Calculated properties

* LaRu2Al2B (P4/mmm), Mn substituting for Ru, 1 in 8: PBEsol electronic DOS in a window of about ±0.4 eV centered on the Fermi energy 0.486 states/eV per atom, total spin magnetic moment of the cell 0.024 Bohr magnetons, maximum spin magnetic moment on a single atom 0.028 Bohr magnetons
* PtNiSi2 (Pmn21): r2SCAN electronic DOS in a window of about ±0.4 eV centered on the Fermi energy 0.275 states/eV per atom
* Ti4Ni4GeSi3 (Pm), Ag substituting for Ni (site 1 of 4), 12.5% Ag: PBE (remark: doubtful: the average over energy may be far from the value at the Fermi level itself, and can even change the other way) electronic DOS in a window of about ±0.4 eV centered on the Fermi energy 0.542 states/eV per atom
* NbW2MoSe8 (P3m1), N substituting for Se (site 4 of 8), 1 in 24: GFN1-xTB (tight binding) electronic DOS in a window of about ±0.4 eV centered on the Fermi energy 0.394 states/eV per atom